Simulation summary

## the gas-phase reaction WCl5 + B(OH)(OSiH3)2 → W(OB(OSiH3)2)Cl4 + HCl, second reactant: a molecular model of boron's hydroxyl; surface modeled: silica
PBE0-D3(BJ)//ωB97X-D3(BJ) results
remark: not checked against measurements; strong spin-orbit coupling is left out
reaction enthalpy at 298 K: -14.7 kJ/mol

## gas-phase reaction Si(CH3)3(NHSi(CH3)3) + SiH(NH2)3 → SiH(CH3)3 + Si(CH3)3(NHSi(NH2)3), second reactant: a molecular model of a hydride on nitride; surface modeled: silicon nitride
PW6B95-D3(BJ)//ωB97X-D3(BJ) results
remark: not checked against measurements
reaction enthalpy at 298 K: -15.2 kJ/mol